First-principles data

## CHCHCHCHCHCH on Pt(111)
rev-vdW-DF2 results
remark: this method missed its lab check
energy of formation from CH₄(g) and H₂(g): 5.30 eV

## V_O near the a-Y₂O₃/a-SiO₂ interface, 4.3 Å into the amorphous Y₂O₃ from interface 1, site bonded to 3 Y, EF at the VBM of amorphous Y₂O₃, vs. O₂ molecules
DFT (r2SCAN) results
remark: one site in one model; a lower structure may be missing; not checked against measurements
formation energy of the defect with charge q = +2: 0.03 eV

## atomic hydrogen adsorbed on the Al-terminated (100) surface of RuAl with 3.7 preadsorbed N(CH₃)₂ per nm², A = 1.07 nm²
r2SCAN+rVV10//rev-vdW-DF2 results
remark: the same calculation in rev-vdW-DF2 missed its lab check on clean surfaces; the layer has a lower arrangement that the search missed
ΔEf (vs. H₂(g)): -0.35 eV
adsorption energy difference from the bare surface (positive if weaker): -0.25 eV

## interstitial H near the Si(001)/Si₃N₄ interface, interface 2, depth 1.5 Å (a-Si₃N₄), coordinated by 1 N at charge +1 and by 1 Si at charge -1, EF = Si VBM, H₂ reference molecules
DFT (r2SCAN) results
remark: one site in one model; the H stays a proton, with its electrons on the stack's own atoms; not checked against measurements
formation energy of the defect with charge q = 0: 0.73 eV

## HCOO adsorbed on Mo(321) with an F precoverage of 10.8 nm⁻², A = 1.11 nm²
r2SCAN+rVV10//rev-vdW-DF2 results
remark: the same calculation in rev-vdW-DF2 missed its lab check on clean surfaces
E_f [H₂O(g)/CH₄(g)/H₂(g) reference]: 1.09 eV
adsorption energy difference from the bare surface (positive if weaker): 1.48 eV

## OsAl [Pm-3m], neutral Al vacancy
PBEsol on r2SCAN geometries results
remark: not checked against measurements; the vacancy reconstructs
defect formation energy with the Al chemical potential set to bulk Al: 3.01 eV

## Ag interstitial near the amorphous Al₂O₃/amorphous InGa₃Zn₂O₈ interface, 1.5 Å into the amorphous InGa3Zn2O8 from interface 2, bonded to 4 O at charge +3, bonded to 3 O + 1 Zn at charge +1, Fermi level at the VBM of amorphous InGa3Zn2O8, against fcc Ag
DFT (r2SCAN) results
remark: one site in one model; includes a wider rearrangement of the stack; the defect moves or rebonds away from this site; not converged with the cell's size; not checked against measurements
formation energy of the defect with charge q = +3: -0.83 eV
formation energy of the defect with charge q = +2: -0.69 eV

## dmpd adsorbed on Ru(10-15) precovered with 13.3 O per nm², 1.35 nm² cell, dmpd: 2,4-dimethylpentadienyl
RPBE//rev-vdW-DF2 results
remark: the same calculation in rev-vdW-DF2 missed its lab check on clean surfaces; the layer rearranges into a higher form than its reference, and a lower one may exist; the search may have missed a lower arrangement of the layer
energy of formation from CH₄(g) and H₂(g): 8.87 eV
adsorption energy difference from the bare surface (positive if weaker): 3.09 eV